We ran DD-PBE0 on HSE06 geometries on La-site Sn in A-type La2O3 (charge -2, spin 1/2, about C1 symmetry, nucleus: O with 5 La at 2.40 to 2.83 Å, 3.41 Å from the atom with the most spin) (remark: this charge is never the stable one) and found that its Fermi contact hyperfine coupling a_iso of ¹⁷O is -8.19 MHz, its anisotropic ¹⁷O hyperfine coupling constant b (A∥ = a + 2b) is -2.16 MHz, its ¹⁷O CQ is 1.43 MHz and its local spin population from Voronoi analysis is 0.021 electrons.